First-principles data

Ga2AlBN4 (P3m1) was studied in PBEsol, where its electron effective mass m* equals 0.31 m_0. Within PBEsol, GaAl4N5 (R3m) is found to have a compression modulus of 198 GPa. Within PBEsol, inverse perovskite Ti3AlN (+2% strain applied along the [110] axis) is found to have a tension-positive uniaxial stress of 1.932 GPa. Pb2BiTaO6 (Amm2) (under biaxial strain of +2.4% in the (001) plane, other dimensions fixed) was studied in PBE, where its strain energy per atom equals 9.560 meV atom⁻¹ and its average in-plane stress (σ_xx + σ_yy)/2 (tensile > 0) equals 3.678 GPa. Within PBE, Ba3Sr3Sn2S2 (P-4m2) is found to have a density of 4.045 g/cc, a mean nearest-neighbor separation of 3.136 Å, a unit-cell edge length a of 5.859 Å, a unit cell dimension c of 11.68 Å and an average of the 12 shortest interatomic distances from the Sn site of 4.138 Å. Fe3CoMnNi (P4mm) was studied in LDA (VWN) (remark: doubtful), where its calculated electronic band gap equals 0.0 eV. Within PET-MAD-S 1.6 (machine-learned potential), Au2CuSn3 (C2/m) is found to have a heat of formation of -0.1 eV/atom. Within PBEsol, InGaAsSb (Pm) is found to have a volume of 28 Å^3/atom. Ge2InSbTe5 (R3m) was studied in MACE-MPA-0 (machine-learned potential) (remark: doubtful: it includes the strain energy of another functional's geometry), where its heat of formation equals -0.2 eV/atom. FeNiO2 (C2/m) (ε = +1% along [010], all other strain components zero) was studied in RPBE, where its maximum atom-resolved spin moment equals 3.466 μB, its strain energy per atom equals 0.855 meV atom⁻¹ and its tension-positive uniaxial stress equals 2.138 GPa. MnOs4C2P (I4/mcm) was studied in PBE, where its net magnetic moment μ equals 0.3 μB/atom. Within r²SCAN, B2 IrAl (Pm-3m) (pressurized to 3 GPa) is found to have a volume of 13 Å^3/atom. Within GW (G0W0@LDA), zinc-blende InP (F-43m) (-0.75% uniaxial strain along [110]) is found to have a calculated electronic band gap of 1.2 eV. As measured, unstrained InP (zincblende, F-43m) has a band gap of 1.42 eV (0 K). Within PBE, FeCo2Ni (P4/mmm) is found to have an electronic DOS in a window of about ±0.2 eV centered on the Fermi energy of 0.885 states/eV per atom, a mean carrier speed at the Fermi energy of 3.120 10⁵ m/s, a spin polarization ratio near the Fermi energy of -58.85 % and a maximum atom-resolved spin moment of 2.637 μB. MoReSe4 (P-6m2) was studied in SCAN (remark: doubtful: it includes the strain energy of another functional's geometry), where its heat of formation equals -0.3 eV/atom. Within PET-OMat-S (machine-learned potential), Gd2Au2GaBi (P-6m2) is found to have a heat of formation of -0.7 eV/atom. A 2D slab of Mo2SSe3 (in-plane ε_xx = ε_yy = +1.6%) was studied in Stillinger-Weber (force field), where its strain energy per atom equals 6.218 meV atom⁻¹ and its average in-plane stress (tensile positive) equals 1.945 N/m. Within PBEsol, Fe2CoMn (P4/mmm) (remark: doubtful) is found to have a volume of 10 Å^3/atom. SiGe9 (R3m) was studied in PBE, where its heat of formation equals 0.0 eV/atom. MgZrBi2 (R-3m) was studied in PBEsol, where its heat of formation equals -0.2 eV/atom. CaCd2P2 (P-3m1) (pressurized to 6 GPa) was studied in PBEsol (remark: doubtful), where its ε_s equals 19. Within PBEsol, AuAg3In (R3m) (ε_biax = +1.5% in the (0001) plane) (remark: doubtful) is found to have a strain energy per atom of 3.734 meV atom⁻¹. Within PBE, ZrNbMo2Si4 (Pmmm) (in the ZrNbTi2Si4 lattice) is found to have an electronic DOS in a window of about ±0.2 eV centered on the Fermi energy of 0.704 states/eV per atom. Within Tersoff (force field), GeSi7 (P-43m) (under biaxial strain of -3.6% in the (001) plane, other dimensions fixed) (remark: without LO-TO splitting) is found to have a highest Γ-point phonon frequency of 582 cm^-1.